Computed values

Crystal	Space group	System	Theory	Remark	Result
gas-phase reaction HfH4 + H2S → HfH3(SH) + H2	-	-	r²SCAN-D4//PBE0-D3(BJ)	not checked against measurements	reaction enthalpy at 298 K -152.2 kJ/mol
gaseous FeBr(CO)2	-	name: bromodicarbonyliron	ωB97M-V without VV10//ωB97X-D3(BJ)	not checked against measurements; a ground state's spin is unsure	mean static electronic polarizability 13.0 Å³
amorphous In-Ga-Zn-O (In:Ga:Zn = 5:1:6)	-	In atom (bonded to 5 O; 3.07 Å from the defect) at interstitial H (charge -1; as a hydroxyl; nearest metals Zn at 2.4 Å, In at 2.6 Å, In at 2.8 Å, In at 2.9 Å and In at 3.1 Å)	DFT-r2SCAN	not checked against measurements; a learned potential made the glass; metals trap two of the electrons, and in HSE06 such forms are almost never as stable as charge +1; includes a lasting rearrangement of the glass; without the cell's charged background, about 0.2 eV higher per unit of positive charge; with the core hole its sign may differ	initial-state In 1s binding-energy shift (relative to its element's mean in the defect-free film) 0.39 eV; initial-state In 1s binding-energy shift (relative to the same atom without the defect) 0.20 eV
palladium monosilicide	Pnma	0.2 at.% excess Si	RPBE + transition-state theory with r²SCAN vibrations	the same calculation in r2SCAN missed its lab check on diffusion in compounds; a lower path may exist	Arrhenius activation energy at 300 °C of the net-transport (not tracer) diffusivity of Pd (along b) 1.21 eV; log10 of the net-transport (not tracer) diffusivity of Pd in cm²/s at 100 °C (along b) -21.9; log10 of the net-transport (not tracer) diffusivity of Pd in cm²/s at 300 °C (along b) -16.5; log10 of the net-transport (not tracer) diffusivity of Pd in cm²/s at 400 °C (along b) -14.9
reaction Ir(CH2CHCHCH2)(Cp)* → Ir(CH2CHCHCH2)* + (Cp)* on Ir(211)	-	-	RPBE//rev-vdW-DF2	this method puts whole depositions too far uphill	reaction energy (each species adsorbed separately) -2.14 eV
initially clean monoclinic HfO2(-111) with 1.5 O per nm² each replaced by 2 Cl	-	1.31 nm² cell	r²SCAN+rVV10	-	number of broken back bonds in the cell 0.0
amorphous In-Ga mixed oxide with a molar In-to-Ga ratio of 1:5	-	Ga atom (bonded to 5 O; 3.69 Å from the defect) at an O vacancy holding one H (charge +1; as H on metal; the missing O was bonded to 3 Ga; nearest metals Ga at 2.0 Å, Ga at 2.2 Å, Ga at 2.7 Å, Ga at 3.0 Å and Ga at 3.3 Å)	DFT-r2SCAN	such values missed their lab check; a learned potential made the glass; includes a lasting rearrangement of the glass	quadrupole coupling C_Q of ⁷¹Ga -9.2 MHz; field-gradient asymmetry η 0.60
O-site N in amorphous In-Ga mixed oxide ([In]:[Ga] = 2:1)	-	at an O site originally bonded to Ga at 1.85 Å, Ga at 1.87 Å, In at 2.30 Å	HISS	a learned potential made the glass; not checked against measurements, and a related check on crystals missed; one site in one model; may include the glass's own relaxation	transition level below conduction band (+1/-1) 0.97 eV; transition level above valence band (+1/-1) 2.34 eV
a-InGaZnO4	-	In atom (neighbours O at 2.09, 2.12, 2.13, 2.18 and 2.27 Å; nearest metal Ga at 3.06 Å; 4.82 Å from the defect) at an O vacancy (charge +1; the missing O was bonded to 3 In and 1 Zn; nearest metals In at 1.8 Å, Zn at 1.9 Å, In at 2.5 Å, In at 2.6 Å and Ga at 3.5 Å)	HSE06 on r²SCAN geometries	a learned potential made the glass; this form is never the stable one in HSE06	net s spin on the atom (in its PAW sphere) 0.002 electrons; net p spin on the atom (in its PAW sphere) 0.001 electrons; net d spin on the atom (in its PAW sphere) 0.001 electrons
amorphous In-Ga-Zn oxide (In:Ga:Zn = 1:3:6)	-	O vacancy (charge +1; the missing O was bonded to 1 Ga and 3 Zn; nearest metals Zn at 1.7 Å, Zn at 1.7 Å, Zn at 2.5 Å, Ga at 2.8 Å and Zn at 3.1 Å)	DFT-HSE06	not checked against measurements; a learned potential made the glass	energy relative to the mean of the two neighbouring charge states (positive if this form is never stable) 0.64 eV
gas-phase dissociation EtCp⁺ → C7H8⁺ (SMILES CCC1=CC=C[C]1) + H	-	parent molecule: ethylcyclopentadienyl radical	ωB97M-V//ωB97X-D3(BJ)	not checked against measurements; a ground state's spin is unsure	dissociation energy at 0 K 5.02 eV
the reaction SiH3SiH2SiH2* → SiH3SiH2* + SiH2* on Si-terminated C54-TiSi2(111)	-	-	r²SCAN+rVV10//rev-vdW-DF2	the same calculation in rev-vdW-DF2 missed its lab check	activation barrier from the adsorbed reactant 0.62 eV
stepped Si(001)-(2×1) (rebonded SB steps, otherwise clean)	-	reaction Cl* + H* → HCl(g) (recombinative desorption) at two neighbouring rebonded atoms at a step's foot (Ge-Cl and Ge-H), 4.73 nm² cell	rev-vdW-DF2//r²SCAN+rVV10	not checked against measurements; a structure isn't fully relaxed; the steps were kept buckled, though a level form with spins is lower in some methods	reaction energy (to the separated products) 1.79 eV
Si(110):H	-	neutral C atom on Si's site, 1.25 nm² cell	r²SCAN+rVV10	this method missed its lab check	segregation energy from the sixth atomic layer to the top atomic layer (negative if favourable) -1.28 eV; segregation energy from the sixth atomic layer to the second atomic layer (negative if favourable) -0.47 eV; segregation energy from the sixth atomic layer to the third atomic layer (negative if favourable) -0.11 eV; segregation energy from the sixth atomic layer to the fourth atomic layer (negative if favourable) -0.04 eV
MFM capacitor at 0 V (ferroelectric: tetragonal P4mm BaTiO3 (001), both electrodes: Pt (001))	-	21 cation planes thick, ending in TiO2, fcc Pt strained to fit the film, abrupt single-domain model, at the interface that the polarization points toward	r²SCAN+rVV10	not checked against measurements	areal density of contacts from the film's O to the electrode's Pt 12.7 per nm²; shortest length of contacts from the film's O to the electrode's Pt 2.14 Å; mean length of contacts from the film's O to the electrode's Pt 2.14 Å; areal density of contacts from the film's Ti to the electrode's Pt 25.4 per nm²; shortest length of contacts from the film's Ti to the electrode's Pt 2.82 Å; mean length of contacts from the film's Ti to the electrode's Pt 2.82 Å
bare, unpassivated (110) RuAl	-	surface Al atom (bonded to 6 Ru and 3 Al, and to 2 C and Ru of the adsorbate; 0.1 Å below the adsorbate-free surface's top heavy atom) beside intact adsorbed tricarbonyl(2,3-dimethylbutadiene)ruthenium, coverage 1.00 per nm²	PBEsol ΔSCF on r²SCAN+rVV10 geometries	its lab check passed, but had no case like this; its calibration, in a metal, may not carry over; at best metastable, as a reacted form is lower	core-level Al 2p3/2 binding energy (from the Fermi level, calibrated to one measured line) 72.39 eV
TiCl4 adsorbed on W(110), with half a layer of O in threefold hollows (2×1)	-	coverage 0.88 per nm², intact	r²SCAN+rVV10	partly dissociated, with a bond stretched by over 18%; at best metastable, as a reacted form is lower in r2SCAN+rVV10	net Bader charge on the adsorbate -0.15 e; work function change on adsorption 0.30 eV
reaction ScCp3(g) + 6 Al(CH3)3(g) → Al3Sc(s) + 3 AlCp(g) + 18 CH3(g)	-	-	r²SCAN+rVV10//rev-vdW-DF2	this method missed its lab check, putting depositions too far uphill	electronic reaction energy 33.76 eV; reaction free energy with each gas at 1 bar (200 °C) 23.15 eV; reaction free energy with each gas at 1 bar (300 °C) 21.28 eV; reaction free energy with each gas at 1 bar (400 °C) 19.44 eV
a-Al2O3/ZnO(11-20) heterostructure	-	model's 48 O atoms bonded to four Zn in the ZnO in a stack	PBEsol on HSE06 geometries	atoms' shifts narrowly missed their lab check; one small model of the interface	mean initial-state O 1s binding-energy shift (relative to the mean line inside the ZnO) -0.01 eV; lowest initial-state O 1s binding-energy shift (relative to the mean line inside the ZnO) -0.24 eV; highest initial-state O 1s binding-energy shift (relative to the mean line inside the ZnO) 0.08 eV
InAs:Mg (F-43m, N_Mg = 5.6×10²⁰ cm⁻³, 3.12% of In sites)	-	periodic array of neutral dopants, at the undoped r2SCAN+rVV10 lattice, no spin-orbit coupling	DFT-r2SCAN	the same calculation in HSE06 missed its lab check	calculated change in the band gap on doping (between the host-like band edges) 0.075 eV
the aqueous cleavage of the Si-Ge bond of Si(GeH3)2(OH)-GeH3 (a cluster model of SiGe) by F⁻	-	3 further explicit waters, etchant at 1 mol/L, associative path	ωB97M-V/SMD//B3LYP-D4	this method missed its lab check; no saddle was found, so a constrained structure stands in for it	electronic energy of the second transition state relative to the separated reactants (Si-Ge breaks) -30.6 kJ/mol
reactant complex of the gas-phase ligand exchange Cu(acac)2 + BH3 → CuH(acac) + BH2OC(CH3)(CHC(CH3)(O))	-	doublet; acac: acetylacetonate	r²SCAN-D4//ωB97X-D3(BJ)	not checked against measurements	enthalpy at 298 K relative to the separated reactants -82.8 kJ/mol
reaction Co(CH3CH(CH3)NCHCNCH(CH3)CH3)(iPr-dad)* → Co(iPr-dad)* + CH3CH(CH3)NCHCNCH(CH3)CH3* on Co/Si-terminated CoSi(100)	-	iPr-dad: 1,4-diisopropyl-1,4-diazabutadiene	rev-vdW-DF2	this method missed its lab check; the saddle has no imaginary mode on a rigid slab; close to its periodic image, so may depend on the cell's size; the barrier may be too low, as DFT didn't follow the whole path	activation barrier from the adsorbed reactant 0.79 eV
HZO	Pc	C_O–V_O center, polar orthorhombic phase, Hf and Zr in alternate (001) planes, charge +1, spin 1/2, on the O site with 2 Hf and 2 Zr at a mean 2.19 Å and the O site with 2 Hf and 2 Zr at a mean 2.19 Å, about C1 symmetry, nucleus: O with 2 Hf at 2.06 to 2.12 Å and 1 Zr at 2.11 Å, 2.83 Å from the atom with the most spin	DFT-HSE06	this charge is never the stable one	isotropic ¹⁷O hyperfine coupling a -8.26 MHz; axial ¹⁷O hyperfine coupling b (A∥ = a + 2b) -4.30 MHz; quadrupole coupling eQVzz/h of ¹⁷O 1.45 MHz; field-gradient asymmetry η 0.52; net spin on the atom (in its Voronoi cell) 0.026 electrons; net s spin on the atom (in its PAW sphere) 0.001 electrons